Calculations on boron substituting for gallium neighboring lithium substituting for gallium in wurtzite gallium nitride (No. 186) (charge -1, spin 1/2, about C1 symmetry, nucleus: Ga with 4 N at 1.92 to 2.02 Å, 2.02 Å from the atom with the most spin) with DD-PBE0 on HSE06 geometries (remark: the isotropic part lacks core polarization) yield an isotropic ⁶⁹Ga hyperfine coupling a of -84.0 MHz and an axial ⁶⁹Ga hyperfine coupling b (A∥ = a + 2b) of -2.44 MHz.